LDA (VWN) run on BiSbSTe2 in R3m finished: CBM effective mass = 0.22 m_0
DFT (PBEsol) run on C15 Cr2Nb, point defect V_{Nb}^×, 24-atom cell, Cr-rich finished: formation energy E_f = 4.3 eV
PBE+D3(BJ) run on C, 2D sheet finished: vacuum work function = 4.1 eV
DFT (PBE) run on TaScLi2 in #25 finished: formation enthalpy = 0.4 eV atom⁻¹
DFT (PBE) run on CoFe in Cmmm finished: unit-cell edge length a = 2.832 Å, b = 4.042 Å, lattice constant c = 4.002 Å, density ρ = 8.321 g/cm³, ⟨d_NN⟩ = 2.451 Å, smallest interatomic separation = 2.451 Å; vs experiment: CoFe (wairauite, Pm-3m): density 8.23 g/cm³ (calculated from X-ray cell)
PBE+D3(BJ) run on SnSSe in #31 (remark: doubtful) finished: hole effective mass m_h* harmonically averaged over directions = 0.597 m_0
DFT (PBEsol) run on ZnNaH3 in #221 finished: mean density of states in a window of roughly ±0.4 eV centred on E_F = 0.071 states/eV per atom
DFT (PBEsol) run on Si6C5Ge in #25, point defect Ge_{C}^× (site 1 of 3), 48-atom cell, from the pure elements finished: formation energy E_f = 3.5 eV
DFT-LDA run on CoAl5 in P2/m, neutral Al-on-Co antisite, 36-atom cell, Al-rich (remark: doubtful: it includes the strain energy of another functional's geometry) finished: formation energy E_f = -0.1 eV
DFT (PBEsol) run on Sn2Ge3SeTe4(010) in #8, 8.5 Å film finished: γ_surf = 0.3 J/m^2
MS2 run on W3CrTa4N8 in #156 (remark: doubtful: it includes the strain energy of another functional's geometry) finished: formation enthalpy = -0.7 eV atom⁻¹
RPBE run on TiBr3, 2D sheet finished: vacuum work function = 5.1 eV
DFT (PBEsol) run on Al3InSc2N6(10-10) in #157, 4.9 Å film finished: ⟨d_NN⟩ = 1.900 Å, slab thickness between the outermost nuclei = 3.515 Å, smallest interatomic separation = 1.815 Å
DFT-LDA run on Ag4ClI3 in #156, point defect V_{Ag}^× (site 1 of 4), 32-atom cell, from the pure elements (remark: doubtful: it includes the strain energy of another functional's geometry) finished: formation energy E_f = 0.7 eV
DFT (PBEsol) run on Hg4SeS3 in #215, point defect Hg_{Se}^×, 32-atom cell finished: average nearest-neighbor outward relaxation at the defect site = 0.217 Å, largest host-atom relaxation distance = 0.217 Å
DFT (PBEsol) run on Ti2CGe MAX phase in #194 finished: mean density of states in a window of roughly ±0.4 eV centred on E_F = 0.424 states/eV per atom